First-principles data

[r²SCAN] In vacancy in the interfacial region of pseudomorphic In0.5Ga0.5As on InP(001), 3.7 Å into the InP from interface 1, site bonded to 4 P (remark: one site in one model; one charge is only metastable; the defect moves or rebonds away from this site; the same calculation in HSE06 missed its lab check): E_t − E_v (+1/0), In0.5Ga0.5As = 0.45 eV, E_t − E_v (+1/-3), In0.5Ga0.5As = 0.35 eV
[HSE] monoclinic hafnium(IV) oxide (space group P2_1/c), W-for-Hf substitution next to an Al-for-Hf substitution, charge -2, spin 3/2, about C1 symmetry, nucleus: Al with 6 O at 1.86 to 2.18 Å, part of the defect, 3.79 Å from the atom with the most spin (remark: the isotropic part lacks core polarization): principal ²⁷Al hyperfine coupling of smallest magnitude = 5.45 MHz, intermediate-magnitude principal value of the ²⁷Al hyperfine tensor = 5.54 MHz, largest-magnitude principal component of A(²⁷Al) = 6.97 MHz